Simulation summary

HgRhSiO5H (201) (Pnma) by PBEsol (remark: perhaps lowered by a distortion) => surface formation energy 0.97 J/m²
Al7GaLa7PbO24 (011) (P1) by r2SCAN => surface formation energy 1.55 J/m²
C (Fd-3m), (100) surface by r2SCAN => surface formation energy 5.18 J/m²; vs experiment: C (diamond, Fd-3m): surface energy 5 J/m² (freshly cleaved, rounded value)
IrRh2S4 (100) (C2/m) by r2SCAN+rVV10 => surface formation energy 1.02 J/m²
TcLa15O16Se4S8 (023) (Pm) by r2SCAN (remark: may be polar) => surface formation energy 0.74 J/m²
ThSiS4 (213) (I41/acd) by r2SCAN => surface formation energy 0.42 J/m²
ZnCo2Fe (110) (Fm-3m) by r2SCAN => surface formation energy 2.12 J/m²
Th3CeC4 (001) (P4/mmm) by r2SCAN+rVV10 => surface formation energy 1.05 J/m²
HgAg2SiO4 (311) (Fmm2) by r2SCAN (remark: perhaps lowered by a distortion) => surface formation energy 0.68 J/m²
Ga16CdY7 (11-22) (P6/mmm) by r2SCAN => surface formation energy 1.12 J/m²
HgCaF4 (201) (P4/mmm) by r2SCAN+rVV10 => surface formation energy 0.66 J/m²
Cu2InBS4 (I-4), (211) surface by r2SCAN (remark: may be polar) => surface formation energy 0.55 J/m²